DFT (PBE) predicts that VNi3Al2 (P-3m1) has a volume of 12.2 Å^3/atom.

DFT (PBE) gives VCr2Si6 (#21) a volume of 12.2 Å^3/atom.